First-principles data

Crystal, Space group, Case, Theory, Remark, Isotropic hyperfine parameter a for ¹⁷O [MHz], Anisotropic ¹⁷O hyperfine coupling constant b (A∥ = a + 2b) [MHz], C_Q(¹⁷O) [MHz], net unpaired spin inside the atomic Voronoi polyhedron [electrons]
ordered Hf0.5Zr0.5O2, "Pc, no. 7", "F_O-C_O, polar orthorhombic phase, Hf and Zr in alternate (001) planes, charge 0, spin 1/2, on the O site with 1 Hf and 2 Zr at a mean 2.11 Å and the O site with 2 Hf and 2 Zr at a mean 2.19 Å, about C1 symmetry, nucleus: O with 2 Zr at 2.00 to 2.19 Å and 1 Hf at 2.16 Å, 2.81 Å from the atom with the most spin", DD-PBE0 on HSE06 geometries, this charge is never the stable one, -7.93, -3.08, 1.52, 0.019